Calculated properties

NiCl2 (10-14) with one NiCl2 unit added, reaction Ni* + 2 Cl* + 2 H(Me2amd)(g) → Ni(Me2amd)2(g) + 2 HCl(g) (Me2amd = N,N'-dimethylacetamidinate) at the added Ni atom (originally bonded to 4 Cl), in-plane supercell area: 1.44 nm2
functional: HSE06-D3(BJ)//r2SCAN+rVV10
remark: r2SCAN+rVV10 missed its lab check on which materials etch
overall reaction energy per atom removed: 2.05 eV

wurtzite AlN in P63mc, Ti on Al's site next to interstitial H, charge -2, spin 1, about Cs symmetry, nucleus: H with 1 Ti at 1.76 Å and 2 Al at 1.78 Å, part of the defect, 1.76 Å from the atom with the most spin
functional: PBEsol on HSE06 geometries
isotropic ¹H hyperfine coupling a: -15.8 MHz
axial ¹H hyperfine coupling b (A∥ = a + 2b): 7.95 MHz
net spin on the atom (in its Voronoi cell): 0.101 electrons

Ge dangling bond (back-bonds to two Ge and one Si) near the interface of SiO2 on strain-relaxed Si0.25Ge0.75(001), 0.5 Å into the Si0.25Ge0.75 from interface 2, total charge 0, reaction: Ge• + HF → Ge-F + H
functional: LC-ωPBE
remark: one path at one site in one model; not checked against measurements
reaction energy (final less initial state): 1.31 eV

the aqueous cleavage of the Si-N bond of Si(NH2)2(OH)-NH2 (a cluster model of silicon nitride) by HF with H3PO4, 3 further explicit waters, etchant at 1 mol/L, its parts already together, associative path
functional: PBE0-D3(BJ)/SMD//B3LYP-D4
remark: this method missed its lab check; the change with temperature is unreliable; ωB97M-V's Si-N barriers are far below those from measured etch rates
log10 of the Eyring rate per bond in s⁻¹ (80 °C, 1 mol/L of preassociated etchant): 6.6
log10 of the Eyring rate per bond in s⁻¹ (160 °C, 1 mol/L of preassociated etchant): 7.9

wurtzite GaN alloyed with Zn and Sn at 25% and 25% of the cation sites, respectively, zero external stress, single Ga24Zn12Sn12N48 SQS cell, lowest-lying free (unconstrained) switching path found, 48-f.u. cell
functional: r2SCAN+rVV10
remark: not checked against measurements
switching barrier: 105.2 meV per formula unit

InMe3 adsorbed on 4H-SiC(000-1), with one H on each top C atom, molecular adsorption, coverage 1.02 nm⁻²
functional: r2SCAN+rVV10
deformation energy of the surface: 0.01 eV
deformation energy of the adsorbate: 0.01 eV
interaction energy of the deformed adsorbate and surface: -0.53 eV
nonlocal dispersion term of the adsorption energy: -0.35 eV

HfZrO4 in Pc, La on Zr's site next to Y on Hf's site, polar orthorhombic phase, Hf and Zr in alternate (001) planes, charge -1, spin 1/2, about C1 symmetry, nucleus: O with 1 Zr at 2.10 Å, 2 Hf at 2.12 to 2.28 Å and 1 La at 2.45 Å, 4.7 Å from the atom with the most spin
functional: HSE06
remark: this charge is never the stable one
isotropic ¹⁷O hyperfine coupling a: -3.09 MHz
axial ¹⁷O hyperfine coupling b (A∥ = a + 2b): -2.54 MHz
quadrupole coupling eQVzz/h of ¹⁷O: -1.54 MHz
field-gradient asymmetry η: 0.79
net spin on the atom (in its Voronoi cell): 0.014 electrons
net p spin on the atom (in its PAW sphere): 0.013 electrons

monoclinic HfO2 in P21/c, Sc on Hf's site next to Sc on Hf's site, in its lowest form at each charge
functional: HSE06
remark: the pair may not be bound; its two charges lie on unlike sites or axes; not checked against measurements
transition level above valence band (0/-2): 1.26 eV
pressure coefficient of the transition level's height above the valence band (0/-2): 6 meV/GPa
pressure coefficient of the transition level's depth below the conduction band (0/-2): -5 meV/GPa

pristine W(110) slab, band of the C-H stretch of CH bonded to two C and W (the 2nd highest in wavenumber of 3 such; one mode per cell) at the reacting site after the step aniline → NHPh* + H* (aniline dissociates at a bond to H), slab model with a cell area of 1.1 nm²
functional: rev-vdW-DF2
remark: the product may have lower forms
mean length of the stretching bonds: 1.096 Å

the reaction Mo(CH2CHCH2)Cp(CO)2* → Mo(cyclo[CCHCHCHCH])(CH2CHCH2)(CO)2* + H* on Mo(110) precovered with 4.6 O per nm², 1.75 nm² cell
functional: harmonic transition-state theory on optB88-vdW//rev-vdW-DF2
remark: the same calculation in rev-vdW-DF2 missed its lab check on clean surfaces' barriers; the barrier may be too high, as the path starts above the reactants' lowest state; any barrier to entering the layer is left out; may be too fast, as any rise to the separated fragments isn't counted
log10 of the reaction probability per collision from the gas (300 °C, if the layer doesn't block it): 0.0

Cr segregant at the N-terminated Cu(111)/TiN(111) coincidence interface, solute substitution for Cu at a distance of 0.3 Å from the interface plane, one solute per 0.66 nm², 4:3 surface-cell coincidence, 30° rotation, strain on TiN -2.4% and -2.4%
functional: r²SCAN
remark: not checked against measurements; an idealized interface, with no sites tried inside the TiN; the two sides sheared, so it depends on the coverage
segregation energy from a substitutional site in bulk Cu (negative if bound): -1.14 eV

tetragonal Al3Ru2 in No. 139, K_Al, most stable of the symmetry-inequivalent sites
functional: r²SCAN
remark: not checked against measurements
solution energy (against bulk K and bulk Al): 6.94 eV

amorphous In-Ga-Zn oxide (In:Ga:Zn = 3:1:1), In atom (with a share of the trapped electrons; neighbours O at 2.14, 2.27, 2.28, 2.37 and 2.38 Å; nearest metal Zn at 2.76 Å; 1.83 Å from the defect) at an O vacancy (charge 0; the missing O was bonded to 2 In and 2 Zn; nearest metals Zn at 1.6 Å, Zn at 1.8 Å, In at 1.8 Å, In at 2.5 Å and Zn at 3.7 Å)
functional: LAK on r2SCAN geometries
remark: such values missed their lab check, which had only other elements; a learned potential made the glass
quadrupole coupling C_Q of ¹¹⁵In: 168 MHz
field-gradient asymmetry η: 0.30

CHCHO* dissociation to C2H2* + O* at the (100) surface of iridium
functional: r2SCAN+rVV10//rev-vdW-DF2
remark: not checked against measurements
reaction energy (each species adsorbed separately): -0.38 eV

amorphous multicomponent oxide with In, Ga and Zn cations in a mole ratio of 4:1:1, In atom (bonded to 5 O; to 6 O without the defect; 2.52 Å from the defect) at an O vacancy (charge +2; the missing O was bonded to 2 In and 1 Ga; nearest metals In at 2.5 Å, Ga at 2.6 Å, In at 2.6 Å, In at 3.2 Å and In at 3.5 Å)
functional: HSE06 on r2SCAN geometries
remark: such values missed their lab check, which had only other elements; a learned potential made the glass
quadrupole coupling C_Q of ¹¹⁵In: 348 MHz

*Al(CH3)ClF → *Al(CH3)F + *Cl on the Al/Ru-terminated RuAl(110) facet
functional: optB88-vdW//rev-vdW-DF2
remark: the same calculation in rev-vdW-DF2 missed its lab check; the top lies below the separated reactants or products
activation barrier from the adsorbed reactant: 0.13 eV
energy of the transition state relative to the gas-phase reactant: -1.83 eV